An O atom (bonded to 4 Zn; 3.44 Å from the defect) at interstitial H (charge -1; as H on metal; nearest metals Zn at 1.6 Å, Zn at 1.7 Å, Ga at 3.3 Å, Zn at 3.4 Å and Zn at 3.5 Å) in amorphous Ga-Zn oxide (Ga:Zn = 1:5) was studied in HSE06 on r²SCAN geometries (remark: such values missed their lab check; a learned potential made the glass; usually not the lowest form at this charge; includes a lasting rearrangement of the glass), where its C_Q(¹⁷O) equals 1.42 MHz.
Within HSE06 on r²SCAN geometries, an O atom (bonded to 2 In, 1 Ga and 1 Zn; 2.79 Å from the defect) at interstitial H (charge -1; as H on metal; nearest metals In at 1.8 Å, Zn at 2.0 Å, In at 2.6 Å, Ga at 3.0 Å and Ga at 3.2 Å) in a-InGaZnO (In:Ga:Zn = 4:1:1) (remark: such values missed their lab check; a learned potential made the glass; usually not the lowest form at this charge) is found to have a C_Q(¹⁷O) of -1.79 MHz.
An O atom (bonded to 2 Ga and 1 Zn; 2.31 Å from the defect) at interstitial H (charge +1; as a hydroxyl; nearest metals Ga at 2.3 Å, Zn at 2.6 Å, Zn at 2.6 Å, Ga at 3.1 Å and Zn at 3.1 Å) in amorphous Ga-Zn oxide (Ga:Zn = 2:1) was studied in HSE06 on r²SCAN geometries (remark: such values missed their lab check; a learned potential made the glass), where its C_Q(¹⁷O) equals 4.38 MHz.
An O atom (bonded to 3 In and 1 Ga; 2.59 Å from the defect) at an O vacancy (charge 0; the missing O was bonded to 2 In and 2 Ga; nearest metals In at 1.8 Å, Ga at 1.8 Å, In at 2.1 Å, Ga at 2.3 Å and Ga at 3.7 Å) in amorphous indium-gallium oxide (2:1 In:Ga) was studied in r²SCAN (remark: such values missed their lab check; a learned potential made the glass), where its C_Q(¹⁷O) equals 4.07 MHz and its quadrupolar asymmetry parameter η_Q equals 0.69.
Within LAK on r²SCAN geometries, an O atom (bonded to 2 In and 1 Ga; 3.42 Å from the defect) at interstitial H (charge -1; as a hydroxyl; nearest metals Ga at 2.4 Å, In at 2.8 Å, In at 3.0 Å, In at 3.2 Å and Ga at 3.2 Å) in a-InGaZnO (In:Ga:Zn = 3:2:1) (remark: such values missed their lab check; a learned potential made the glass; it may ionize in a larger cell; metals trap two of the electrons, and in HSE06 such forms are almost never as stable as charge +1; includes a lasting rearrangement of the glass) is found to have a C_Q(¹⁷O) of 3.12 MHz.
An O atom (bonded to 2 In and 1 Ga; 3.82 Å from the defect) at interstitial H (charge -1; as a hydroxyl; nearest metals Ga at 2.4 Å, Ga at 2.6 Å, Ga at 2.6 Å, In at 2.7 Å and In at 3.4 Å) in amorphous indium-gallium oxide (1:1 In:Ga) was studied in r²SCAN (remark: such values missed their lab check; a learned potential made the glass; metals trap two of the electrons, and in HSE06 such forms are almost never as stable as charge +1), where its C_Q(¹⁷O) equals 3.86 MHz and its quadrupolar asymmetry parameter η_Q equals 0.24.
Within r²SCAN, an O atom (bonded to 3 Ga at 1.85 to 1.95 Å) in a-InGaZnO (In:Ga:Zn = 1:4:1) (pristine, quenched model 7) (remark: such values missed their lab check; a learned potential made the glass) is found to have a C_Q(¹⁷O) of 6.66 MHz and a quadrupolar asymmetry parameter η_Q of 0.09.
An O atom (bonded to 3 In and 1 Zn; 2.61 Å from the defect) at an O vacancy holding one H (charge -1; as H on metal; the missing O was bonded to 4 In; nearest metals In at 2.2 Å, In at 2.3 Å, In at 2.5 Å, In at 2.6 Å and Ga at 3.5 Å) in a-InGaZnO (In:Ga:Zn = 3:1:1) was studied in r²SCAN (remark: such values missed their lab check; a learned potential made the glass; it may ionize in a larger cell; metals trap two of the electrons, and in HSE06 such forms are almost never as stable as charge +1), where its C_Q(¹⁷O) equals 2.65 MHz and its quadrupolar asymmetry parameter η_Q equals 0.32.
Within HSE06 on r²SCAN geometries, an O atom (bonded to 2 In, 1 Ga and 1 Zn; 2.73 Å from the defect) at an O vacancy holding one H (charge +1; as H on metal; the missing O was bonded to 2 In and 2 Zn; nearest metals Zn at 2.0 Å, In at 2.1 Å, In at 2.4 Å, Zn at 2.5 Å and Zn at 3.5 Å) in a-InGaZnO (In:Ga:Zn = 2:1:3) (remark: such values missed their lab check; a learned potential made the glass) is found to have a C_Q(¹⁷O) of -2.24 MHz.
An O atom (bonded to 1 Ga and 2 Zn at 1.80 to 1.97 Å) in amorphous gallium-zinc oxide (1:2 Ga:Zn) (pristine, quenched model 6) was studied in r²SCAN (remark: such values missed their lab check; a learned potential made the glass), where its C_Q(¹⁷O) equals 4.84 MHz and its quadrupolar asymmetry parameter η_Q equals 0.51.
An O atom (bonded to 2 In and 2 Zn at 1.98 to 2.53 Å) in amorphous indium-zinc oxide (5:1 In:Zn) (pristine, quenched model 6) was studied in r²SCAN (remark: such values missed their lab check; a learned potential made the glass), where its C_Q(¹⁷O) equals 2.42 MHz and its quadrupolar asymmetry parameter η_Q equals 0.72.
An O atom (bonded to 2 Ga and 1 Zn; 3.04 Å from the defect) at an O vacancy with one H 2.6 Å away (charge -1; as H on metal; the missing O was bonded to 3 In; the metals nearest to the vacant site are In at 1.5 Å, In at 2.0 Å, In at 2.3 Å, Ga at 3.1 Å and Zn at 3.2 Å) in amorphous In-Ga-Zn oxide (In:Ga:Zn = 2:3:1) was studied in HSE06 on r²SCAN geometries (remark: such values missed their lab check; a learned potential made the glass; metals trap two of the electrons, and in HSE06 such forms are almost never as stable as charge +1), where its C_Q(¹⁷O) equals 5.94 MHz.